{"formula": "SrSnO3", "sg": "Imma", "case": "under biaxial strain of +1% in the (100) plane", "xc": "HSE06", "theoretical band gap Eg [eV]": 3.31, "lab value": "SrSnO3 (Pnma): optical gap = 3.88 eV (298 K, direct allowed, undoped sample, UV-visible absorption)"}
{"formula": "C4H9NO4Se", "sg": "Pc", "case": "at 1 GPa", "xc": "HSE06+D3", "theoretical band gap Eg [eV]": 5.12}
{"formula": "NiGaSe2", "sg": "Amm2", "xc": "r2SCAN", "atomic volume [A^3/atom]": 20.8}
{"formula": "Ba2UMnS6", "sg": "Fm-3m", "case": "uniaxial strain ε = +0.5% along [110]", "xc": "HSE06", "maximum spin magnetic moment on a single atom [Bohr magnetons]": 4.221}
{"formula": "Pt3Pd2In", "sg": "Fddd", "case": "under biaxial strain of -1% in the (001) plane", "xc": "PBEsol", "atomic volume [A^3/atom]": 15.3}
{"formula": "GeO", "sg": "Pmma", "xc": "HSE06+D3(BJ)", "remark": "doubtful", "theoretical band gap Eg [eV]": 0.66}
{"formula": "Ti6Ga2C", "sg": "Fm-3m", "xc": "PBEsol", "atomic volume [A^3/atom]": 14.8}
{"formula": "Mg2AlSi2", "sg": "Immm", "case": "uniaxial strain ε = +1.6% along [010]", "xc": "r2SCAN", "density of states N(E) averaged over approximately EF ± 0.2 eV [states/eV per atom]": 0.325, "energy relative to the unstrained structure [meV atom⁻¹]": 2.602, "uniaxial stress (tension positive) [GPa]": 2.456}